DFT results

TASK gives an O vacancy near the interface of amorphous HfO₂ on single-layer WS₂ (site in the amorphous HfO₂ film, 6.1 Å off interface 2, CN = 3 (Hf)) (remark: one site in one model; one charge is only metastable; a nearby site is lower; a lower state of another sort isn't counted; not converged with the cell's size; a lower structure may be missing; the same calculation in HSE06 missed its lab check) a trap level Et(+2/+1) measured from EV of the WS₂ monolayer of 3.35 eV and a trap level Et(+2/0) measured from EV of the WS₂ monolayer of 3.04 eV.